germanium (Ge), substitutional In atom adjacent to a lattice vacancy (InGe–VGe), charge-state-specific ground-state geometry by r2SCAN -> lowest principal value of the elastic dipole (positive if it expands the crystal) (charge -2, Fermi level at the valence band top) -18.2 eV, middle principal value of the elastic dipole (positive if it expands the crystal) (charge -2, Fermi level at the valence band top) -3.2 eV, highest principal value of the elastic dipole (positive if it expands the crystal) (charge -2, Fermi level at the valence band top) 2.0 eV
SiHI2 on CH2CHCH2-precovered (2.9 nm⁻²) Ni-terminated δ-Ni2Si(100), b<a<c, periodic surface cell of 1.05 square nanometres by RPBE//rev-vdW-DF2 (remark: the same calculation in rev-vdW-DF2 missed its lab check on clean surfaces; the layer rearranges into a higher form than its reference, and a lower one may exist; an adsorbed state may be short-lived) -> change in adsorption energy from the clean surface (positive if weaker) 1.76 eV